According to DFT-PBEsol, a (1 0 0)-oriented surface of Zn2Au4Ce (space group I4/mmm, tetragonal) (slab thickness = 3.5 Å) has an average nearest-neighbor distance of 2.804 Å, a z_max − z_min of the slab's atomic positions of 2.785 Å and a shortest interatomic distance d_min of 2.593 Å.